First-principles data

| Formula | Symmetry | Functional | Remark | Energy of mixing from MgTl2SnS4 and MgIn2SnS4 in the I-42m structure [meV/atom] |
|---|---|---|---|---|
| MgTlInSnS4 | I222 | HSE06 | doubtful: the cell and its end members may not have kept one structure | 1.308 |